ZrSi₃O₈ (C2/m) / DFT (PBE) / me* 1.06 mₑ
GeSiCSn (P3m1), +1.6% (0001) biaxial strain / DFT (PBE) / calculated electronic band gap 0.00 eV